GFN1-xTB (tight binding) predicts that Si3C [P-4m2] (+0.8% isotropic strain within the (001) plane) has a volume of 16.2 Å^3/atom. r²SCAN+SOC predicts that Sc2TiN3 [Immm] has a volume of 10.6 Å^3/atom. r2SCAN meta-GGA predicts that GaAl3N3P [Cm] (-3% biaxial strain in the (010) plane) has a volume of 12.4 Å^3/atom. HSE06 hybrid DFT gives Ga2Al4N5P [P3m1] (+1.5% isotropic strain within the (11-20) plane) a volume of 12.3 Å^3/atom.